{"compound": "Ni13Pt2", "space_group": "P-1", "system": "interstitial Ne atom", "method": "r2SCAN", "relaxation volume of one Ne interstitial [Å^3]": 9.9, "ΔM_tot of the cell on adding one Ne atom [μ_B]": 0.29}